Simulation summary

r2SCAN run on monoclinic W2Ni3IrCo2 (Pm, monoclinic) (remark: doubtful: the cells may be in different spin or electronic states, so their differences needn't come from the stated change) finished: electronic DOS in a window of about ±0.4 eV centered on the Fermi energy = 0.794 states/eV per atom, mixing enthalpy with respect to Ama2 WIr2Co and Ama2 WNi2Co = 10.22 meV atom⁻¹
r2SCAN run on orthorhombic InCu3O2 (Cmce, orthorhombic), (010) slab, slab thickness = 11.0 Å finished: E_vac − E_CBM = 4.25 eV
HSE12 run on SrZrO3 (C2/c), (001) surface, 11.1 Å film finished: E_vac − E_CBM = 1.30 eV
PBEsol run on double perovskite Ba2LuIrO6, neutral vacancy on the O sublattice, 30-atom supercell finished: electronic DOS in a window of about ±0.4 eV centered on the Fermi energy = 0.445 states/eV per atom, spin polarization near the Fermi level = -35.78 %, total magnetic moment per cell = 5.939 Bohr magnetons, maximum spin magnetic moment on a single atom = 0.963 Bohr magnetons
PET-MAD-S 1.6 (machine-learned potential) run on tetragonal Cd2SPo (I-42d, tetragonal) finished: bulk modulus K = 46 GPa
PET-OMat-S (machine-learned potential) run on rhombohedral CuNi2Au3Ag3In6 (R3, rhombohedral) finished: aggregate shear-wave velocity V_S = 1.322 km s⁻¹, Debye temperature (elastic) = 164.7 K
HSE06 run on Zr3CN2 (P-6m2) finished: electronic DOS in a window of about ±0.4 eV centered on the Fermi energy = 0.213 states/eV per atom
optB88-vdW run on trigonal Ca2Al2Se5 (P-3m1, trigonal), neutral vacancy on the Se sublattice (6-fold site), 36-atom supercell finished: total magnetic moment per cell = 0.000 Bohr magnetons, maximum spin magnetic moment on a single atom = 0.000 Bohr magnetons
BEEF-vdW run on LaPd3In2 (P63/mmc) (remark: doubtful: it includes the strain energy of another functional's geometry) finished: heat of formation = -0.68 eV per atom
HISS run on monoclinic TiMo2S5Se (Cm, monoclinic), nanosheet, number of layers: 2 finished: theoretical direct band gap = 0.704 eV
HSE06 run on tetragonal ordered Cs0.2Rb0.8Br (I4/mmm, tetragonal), (110) slab, slab thickness = 3.5 Å finished: theoretical VBM–CBM gap = 5.12 eV
LDA run on Sc3Zn4Al2 (C2/m), (110) surface, 7.7 Å film finished: electronic DOS in a window of about ±0.2 eV centered on the Fermi energy = 0.891 states/eV per atom
HSE12s run on Ti2Ni2Al (P4/mbm) finished: electronic DOS in a window of about ±0.4 eV centered on the Fermi energy = 0.462 states/eV per atom
PBEsol run on monoclinic Ga2AlAsP2 (C2, monoclinic) finished: heat of formation = -0.05 eV per atom
r2SCAN run on trigonal Y3Rh2AuIn3 (P31m, trigonal), neutral In-on-Rh antisite defect, vs. pure elements, 27 atoms/cell finished: energy of formation = 0.56 eV
r2SCAN+rVV10 run on tetragonal In2CuMnS4 (I-42m, tetragonal), neutral vacancy on the In sublattice, vs. pure elements, 32 atoms/cell finished: energy of formation = -1.29 eV